Computed values

Y3Ag3HfTe8 [R-3m, no. 166] by r2SCAN+rVV10 shifted to the HSE06 gap → theoretical onset above band gap 0.45 eV, onset of direct absorption at 10 per μm 2.15 eV, direct absorption at 589 nm 6.6 per μm, efficiency of an ideal solar cell 0.5 μm thick by direct absorption 19.9 %
CsRb2TaPo4 [I-42m, no. 121] by r2SCAN+rVV10 → volume 45.5 Å³/atom
Li7SbAs4 [C2/c, no. 15] by DFT (r2SCAN) → volume 19.4 Å³/atom
LiTCB (LiBC4N4) [P-43m, no. 215] by DFT (r2SCAN) → bulk modulus 30 GPa
ScIrCuSi2 [I-4m2, no. 119] by DFT (r2SCAN) → mean Bader charge (Sc) 1.63 e, mean Bader charge (Ir) -2.04 e, mean Bader charge (Cu) -0.11 e, mean Bader charge (Si) 0.26 e
CaAgSn2 [P4/mmm, no. 123] by DFT (r2SCAN) → absorption of a small sphere in water (400 to 700 nm) 14 μm²/μm³, absorption of a small sphere in water (700 to 1350 nm) 3.7 μm²/μm³
Ca3Hf2NbN6 [C2/m, no. 12] by DFT (r2SCAN) → permittivity at 633 nm (ε1) 5.9, permittivity at 633 nm (ε2) 0.32
Al2SbSe4 [P4/nnc, no. 126] by r2SCAN+rVV10 → electron density of states mass 3.3 m_e, effective density of conduction states at 300 K 1.5e+20 per cm³, distance to the next conduction band 0.00 eV, hole mass 2.3 m_e, hole density of states mass 7.7 m_e, effective density of valence states at 300 K 5.4e+20 per cm³
Rb4B9S9 [P-1, no. 2] by DFT (r2SCAN) → bulk modulus 15 GPa
Mg2Ag3 [C2/m, no. 12] by DFT (r2SCAN) → states at the Fermi level per eV per atom of its element (Ag 4d) 0.026
GaCr4Te8 [F-43m] by r2SCAN+rVV10 → log moment slope with log volume 0.59, hydrostatic bulk modulus 43.0 GPa
Y6SiAs2Te3 [C2/m, no. 12] by r2SCAN+rVV10 → interband ε2 (3 eV) 8.2, interband ε2 (5 eV) 9.8
ordered Zr0.5Ti0.5Sb0.5As0.5 [P63mc, no. 186] by DFT (r2SCAN) → resistivity times mean free path along worst axis 46.2 ×10⁻¹⁶ Ω m²
Ca2Zn4GaGe3 [P-4m2] by DFT (r2SCAN) → mean Bader basin volume (Ca) 14.4 Å³, mean Bader basin volume (Zn) 16.7 Å³, mean Bader basin volume (Ga) 20.1 Å³, mean Bader basin volume (Ge) 24.4 Å³
YCo2RuC [P4/mmm, no. 123] by DFT (r2SCAN) → mean interband ε2 from 800 to 2500 nm 25
RbMnAs [P4/nmm] by DFT (r2SCAN) → mean spins with what they induce (Mn) 4.66 μB
Sr2IrO4 [I4/mmm] by DFT (r2SCAN) → Curie Weiss temperature 374 K; vs experiment: Sr2IrO4 (I41/acd): Curie-Weiss temperature = 236 K (temperature-independent susceptibility subtracted)
Mg8SnBi2 [C2/m] by DFT (r2SCAN) → electrons per atom (filled shells, Bi 6p) 4.5, band centre from the Fermi level (filled shells, Bi 6p) -3.03 eV
K2NdP2S7 [P21/c, no. 14] by hybrid DFT (HSE06) (remark: 4f levels left out) → theoretical least direct gap 3.30 eV
Ba3Sr3Ag2In [P-62m, no. 189] by DFT (r2SCAN) → electrons per atom (filled shells, Ba 5p) 6.0, band centre from the Fermi level (filled shells, Ba 5p) -14.58 eV, electrons per atom (filled shells, Ag 4d) 9.9, band centre from the Fermi level (filled shells, Ag 4d) -4.77 eV, electrons per atom (filled shells, In 5s) 1.7, band centre from the Fermi level (filled shells, In 5s) -5.18 eV
SrPd2CuGa4 [R-3m] by DFT (r2SCAN) → resistivity times mean free path along worst axis 33.3 ×10⁻¹⁶ Ω m²
Rh3In2Ga [Cmmm, no. 65] by DFT (r2SCAN) → plasma frequency 4.86 eV, rms Fermi velocity 6.69 ×10⁵ m/s, resistivity times mean free path 15.3 ×10⁻¹⁶ Ω m², lowest plasma frequency 4.38 eV, highest plasma frequency 5.66 eV, resistivity times mean free path along best axis 10.4 ×10⁻¹⁶ Ω m²
LiZrSbS4 [Imma] by DFT (r2SCAN) → energy of formation -1.23 eV/atom
RhZn6 [Cmmm, no. 65] by DFT (r2SCAN) → volume 14.8 Å³/atom